Simulation summary

| compound | symmetry | case | theory | remark | electron affinity [eV] |
|---|---|---|---|---|---|
| SmMoO4F(010) surface | P2_1/c, No. 14 | O-terminated, with O beneath, from the bulk band edges | r²SCAN | 4f levels left out | 4.87 |